ωB97M-V//r²SCAN+rVV10 run on OH-terminated amorphous SiO2 (4.1 OH nm⁻²), reaction O-H* + Hf(OtBu)4 → O-Hf(OtBu)3* + tBuOH (Hf(OtBu)4 = tetrakis(tert-butoxo)hafnium) at a full inhibitor layer of trimethoxy(propyl)silane (bound by Si(nPr)(OMe)3 + H* → SiC5H13O2* + CH4O; 2.8 per nm²), less one molecule per cell,, 1.45 nm² supercell (remark: not checked against measurements; crowded by its periodic images; one patch of a glass that a learned potential made; the slab has a lower form) finished: activation energy from the adsorbed state = 1.43 eV
HSE06-D3(BJ)//r²SCAN+rVV10 run on Cl-covered Si(001)-2×1, strained by −1.5% in its plane, reaction GeH4(g) + Cl* → H* + GeH3Cl(g) (exchange with a surface group; the two bonds swap partners) at a surface Si atom, 2.29 nm² cell (remark: not checked against measurements) finished: activation barrier relative to the adsorbed state = 1.65 eV, transition state energy with respect to the isolated reactants = 1.46 eV, reverse barrier from the adsorbed products = 1.19 eV